{"formula": "the aqueous equilibrium [Ga(H2O)6]³⁺ + C2H2N3⁻ ⇌ [Ga(C2H3N3)(OH)(H2O)4]²⁺ + H2O", "case": "ligand, in any protonation state: 1,2,4-triazole", "xc": "ωB97M-V/C-PCM//B3LYP-D4 with no outer waters", "remark": "the same calculation in ωB97M-V/SMD missed its lab check", "base-10 logarithm of the binding constant K at 25 °C": 29.3}
{"formula": "Ir_6/TiC(100) (clean surface)", "case": "most stable three-dimensional or standing geometry", "xc": "r²SCAN+rVV10", "shortest Ir-Ir distance in the cluster [Å]": 2.43, "nearest-neighbor distance to a surface C atom [Å]": 1.91, "overall charge state of the cluster from Bader charge analysis [e]": -1.02, "total Hirshfeld spin moment of the cluster [Bohr magnetons]": 1.2, "energy to detach the cluster from the support with its shape held frozen (positive if bound) [eV]": 15.51}
{"formula": "molybdenum triiodide", "sg": "P6_3/mcm", "xc": "optB88-vdW//rev-vdW-DF2", "remark": "not checked against measurements; has imaginary modes; open d shells are described poorly without a U", "enthalpy of formation at 298 K from solid Mo and I2 gas at 1 bar (harmonic approximation) [eV atom⁻¹]": -0.549}
{"formula": "an O dangling bond (backed by one Hf) near the interface of amorphous HfO2 on monolayer WS2", "case": "2.0 Å into the amorphous HfO2 from interface 1", "xc": "HSE06+D3(BJ)", "remark": "one site in one model; a metastable level; this method missed its lab check", "E(+1/0) − Ev, 1L-WS2 [eV]": 0.47, "transition level below conduction band of monolayer WS2 (+1/0) [eV]": 1.59, "+1/0 trap level above the valence band edge of amorphous HfO2 [eV]": 1.75, "CTL (+1/0) depth below the a-HfO2 CBM [eV]": 3.81, "E(0/-1) − Ev, 1L-WS2 [eV]": 0.41, "transition level below conduction band of monolayer WS2 (0/-1) [eV]": 1.66}
{"formula": "single copper adatom on a bare GaAs(110) surface", "xc": "r²SCAN+rVV10", "remark": "the adatom is metastable, as it's lower once it enters or rearranges the surface", "shortest interatomic distance to As at the equilibrium adsorption site (lowest in energy) [Å]": 2.37, "Δz from the clean surface's topmost atom, at the most stable binding site [Å]": 0.01, "Bader charge at the most stable site [e]": 0.14, "absolute Hirshfeld spin moment of the adatom at its most stable site [Bohr magnetons]": 0.24}
{"formula": "α-Si3N4", "sg": "P31c", "case": "Pd on Si's site, on the 6c site with 4 N neighbours at a mean 1.74 Å", "xc": "G0W0@r²SCAN + r²SCAN relaxation energies", "remark": "less sure for a partly filled d or f shell; a charge may not be stable; the carriers may be the host's own; the host's gap may be too narrow; not converged with the cell's size; not checked against measurements", "(2+/+) defect level above the top of the valence band [eV]": 0.21}
{"formula": "amorphous In2O3", "case": "O atom (bonded to 3 In at 2.05 to 2.19 Å), defect-free, quenched sample 3", "xc": "r²SCAN with semicore states", "remark": "such values missed their lab check; a learned potential made the glass", "¹⁷O quadrupolar coupling constant C_Q [MHz]": 4.82}
{"formula": "bond scission of adsorbed SiHN(CH3)2 that gives N(CH3)2* and SiH* on Si-terminated C54-type TiSi2(111)", "xc": "rev-vdW-DF2", "remark": "this method missed its lab check", "Ea from the adsorbed reactant [eV]": 0.58}
{"formula": "gas-phase ligand exchange between WO2Cl2 and AlH3 to form WH(O)2Cl and AlH2Cl", "xc": "PBE0-D3(BJ)//ωB97X-D3(BJ)", "remark": "not checked against measurements", "ΔrH(298 K) [kJ mol⁻¹]": -32.5}
{"formula": "α-cristobalite SiO2(101) with 4.9 Cl per nm²", "case": "etch step (*O)3SiCl + HF(g) + HF(g) → (*O)3SiF + HCl(g) + HF(g) (HF replacing Cl, with a second HF as the proton's relay), 1.63 nm² cell", "xc": "r²SCAN+rVV10", "ΔZPE‡ (relative to the adsorbed state) [eV]": -0.07, "vibrational zero-point correction to the saddle-point energy relative to the infinitely separated reactants [eV]": 0.06, "zero-point contribution to the pre-reaction co-adsorption energy of the two molecules [eV]": 0.13, "zero-point contribution to ΔE_rxn from separated reactants to separated products [eV]": -0.03}
{"formula": "adlayer of NbCp on Si-terminated NbSi2(10-12)", "case": "in-plane cell area 1.53 nm²", "xc": "optB88-vdW//rev-vdW-DF2", "remark": "not checked against measurements; the program warned about an electronic state", "average formation energy per adsorbate at a coverage of 5.2 nm⁻², relative to bulk Nb and gas-phase CH4 and H2 [eV]": 5.53}
{"formula": "polar orthorhombic (Pca21) HfO2 with Eu on 6.25% of the cation sites and compensating vacancies on 1.56% of the O sites", "case": "stress-free, one quasi-random Hf30Eu2O63 cell, single domain, axis 1 the long one and 3 along the polarization as counted from fluorite", "xc": "r2SCAN", "remark": "not checked against measurements", "stiffness tensor element c44 [GPa]": 90, "stiffness tensor element c55 [GPa]": 80, "stiffness tensor element c66 [GPa]": 119}
{"formula": "Cu(111) (clean) vs. a-TiO2 (4.1 OH nm⁻²)", "case": "initial uptake of HfCl4 after the inhibitor pyridine (100 Pa; a layer with a one-molecule gap in each cell wherever it stays), at 10 Pa precursor", "xc": "transition-state theory on optB88-vdW//r²SCAN+rVV10 (no better than guessing on published processes)", "remark": "r2SCAN+rVV10 missed its lab check on sticking probabilities; first steps on ideal surfaces, not a film's selectivity; one patch of a glass that a learned potential made; the limits are for a further step that takes 1 s or no time; this approach missed its lab check on selectivity; uptake on Cu(111) is rough; uptake on TiO2 may be too high", "lower estimate of log10 of the relative uptake rate, Cu(111) vs. TiO2, at T = 150 °C": -8.1, "lower estimate of log10 of the relative uptake rate, Cu(111) vs. TiO2, at T = 250 °C": -9.6, "lower estimate of log10 of the relative uptake rate, Cu(111) vs. TiO2, at T = 350 °C": -10.6, "upper limit of log10 of the uptake rate on Cu(111) over that on TiO2 at 150 °C": 0.0, "upper limit of log10 of the uptake rate on Cu(111) over that on TiO2 at 250 °C": 0.0, "upper limit of log10 of the uptake rate on Cu(111) over that on TiO2 at 350 °C": 0.0}
{"formula": "the gas-phase reaction SiH2(NEt2)2 + NH3 → SiH2(NH2)(NEt2) + HNEt2", "xc": "PBE0-D3(BJ)", "imaginary frequency of the transition state (absolute value) [1/cm]": 1302, "N···H separation in the TS structure for the bond undergoing scission [Å]": 1.346, "Si···N separation in the TS structure for the bond undergoing scission [Å]": 1.899, "TS N-H bond distance (bond being made) [Å]": 1.246, "TS Si-N bond distance (bond being made) [Å]": 2.032}
{"formula": "the gas-phase reaction YCp2I → YCp2 + I", "xc": "ωB97M(2)//PBE0-D3(BJ)", "remark": "not checked against measurements", "bond strength as the dissociation enthalpy at T = 298 K [kJ mol⁻¹]": 401.1}
{"formula": "cyclo[C(C(C)(CH3))CCC(CH)CHCH]* → cyclo[C(C(C)(CH3))CCC(C)CHCH]* + H* on Ru(0001)", "xc": "harmonic transition-state theory on optB88-vdW//rev-vdW-DF2", "remark": "the same calculation in rev-vdW-DF2 missed its lab check on barriers", "lg(k_fwd/s⁻¹) at 200 °C": 8.3, "lg(k_fwd/s⁻¹) at 300 °C": 9.2, "lg(k_fwd/s⁻¹) at 400 °C": 9.8, "common logarithm of the rate constant of the back reaction in s⁻¹ per site, at 300 °C and unit coverages": 8.0}
{"formula": "gas-phase dissociation AlCl2(Me-amd) → AlCl2 + Me-amd", "case": "Me-amd: N,N'-dimethylacetamidinato", "xc": "PBE0-D3(BJ)//ωB97X-D3(BJ)", "remark": "not checked against measurements", "BDE(0 K) [eV]": 5.15}
{"formula": "beta-gallium(III) oxide", "sg": "C2/m", "case": "N-for-O substitution, charge 0, spin 1/2, on the O site with 3 Ga at a mean 1.87 Å, about Cs symmetry, nucleus: Ga with 4 O at 1.83 to 1.86 Å, 3.39 Å from the atom with the most spin, mean of 2 alike", "xc": "r²SCAN on HSE06 geometries", "remark": "the sign means little, as η is near 1", "CQ(⁶⁹Ga) [MHz]": 14.1}
{"formula": "gas-phase ligand exchange CuI + SiH3N(CH3)2 → Cu(N(CH3)2) + SiH3I", "xc": "CCSD(T)//ωB97X-D3(BJ)", "remark": "not checked against measurements", "ΔrH(298 K) [kJ mol⁻¹]": 154.1}
{"formula": "gas-phase reaction Ru(cymene)(chd) → Ru(cyclo[C(CH3)CHCHC(CHCH3)CHCH])(chd) + CH3", "case": "chd: 1,3-cyclohexadiene, cymene: p-cymene", "xc": "a collision-limit estimate on ωB97M(2)//PBE0-D3(BJ) with Lindemann falloff", "remark": "not checked against measurements", "log10(k_max / s⁻¹) at 300 °C in 100 Pa N2, with k_max an upper bound on the rate constant": -11.2}
{"formula": "clean TiN(100)", "case": "reaction SiMe3Cl → SiMe3* + Cl* (SiMe3Cl = chlorotrimethylsilane), A = 1.16 nm² per cell", "xc": "r²SCAN+rVV10", "remark": "not checked against measurements", "reaction energy before product desorption, relative to the separated reactants [eV]": -0.98}
{"formula": "2×1-reconstructed (100) face of silicon with one hydrogen atom chemisorbed on every dimer atom", "case": "band of the antisymmetric C-H stretch of CH3 bonded to N (the higher in wavenumber of 2 such; 3 modes per cell) at the reacting site after the step Si-H* + HfCp(NMe2)3 → Si-Hf(C5H5)(NMe2)2* + HNMe2, in-plane cell area of 1.2 nm²", "xc": "rev-vdW-DF2", "remark": "the product may have lower forms", "intensity-weighted centroid of the harmonic frequencies [1/cm]": 3000}
{"formula": "isolated neutral Sn–Te atom pair", "case": "zero of energy at infinitely separated atoms, lowest electronic state obtained", "xc": "scalar-relativistic LDA", "remark": "not checked against measurements", "interaction energy ΔE_int at 2.4 Å [eV]": -5.054}
{"formula": "brookite TiO2 with 5 Ti replaced by Zr in a cell of 8 formula units", "case": "SQS, no configurational averaging, zero stress, space group: P1", "xc": "r²SCAN+rVV10", "remark": "not checked against measurements; the brookite cell's phonons weren't tested", "average bond length dav of Zr [Å]": 2.086, "effective coordination number of Zr": 5.9, "average bond length dav of Ti [Å]": 1.959, "effective coordination number of Ti": 5.7}